At the HSE06 on r²SCAN geometries level, an O atom (bonded to 2 In and 1 Ga; 3.79 Å from the defect) at an O vacancy (charge +2; the missing O was bonded to 2 In and 1 Zn; nearest metals In at 2.0 Å, In at 2.1 Å, Zn at 2.8 Å, Zn at 3.5 Å and Ga at 3.6 Å) in InGaZnO4 (amorphous) (remark: such values missed their lab check; a learned potential made the glass; includes a lasting rearrangement of the glass) shows a ¹⁷O NMR quadrupolar coupling parameter C_Q of 4.75 MHz.

According to LAK on r²SCAN geometries, an O atom (bonded to 3 In and 1 Zn at 2.04 to 2.37 Å) in amorphous indium gallium zinc oxide with an atomic ratio of In:Ga:Zn = 2:2:1 (quenched structure 6, no defects) (remark: such values missed their lab check; a learned potential made the glass) has a ¹⁷O NMR quadrupolar coupling parameter C_Q of -4.76 MHz.

At the HSE06 on r²SCAN geometries level, an O atom (bonded to 4 In; 3.90 Å from the defect) at an O vacancy holding two H (charge +2; as one H on metal and a hydroxyl; the missing O was bonded to 4 In; nearest metals In at 2.0 Å, In at 2.3 Å, In at 2.4 Å, In at 3.0 Å and In at 3.7 Å) in In2O3 (amorphous) (remark: such values missed their lab check; a learned potential made the glass) shows a ¹⁷O NMR quadrupolar coupling parameter C_Q of 1.71 MHz.

At the HSE06 on r²SCAN geometries level, an O atom (bonded to 3 In and 1 Zn; 3.38 Å from the defect) at an O vacancy holding two H (charge +2; as one H on metal and a hydroxyl; the missing O was bonded to 1 In, 1 Ga and 2 Zn; nearest metals Ga at 1.8 Å, Zn at 2.1 Å, In at 2.5 Å, Zn at 2.9 Å and Zn at 3.5 Å) in amorphous indium gallium zinc oxide with an atomic ratio of In:Ga:Zn = 4:2:3 (remark: such values missed their lab check; a learned potential made the glass) shows a ¹⁷O NMR quadrupolar coupling parameter C_Q of 2.65 MHz.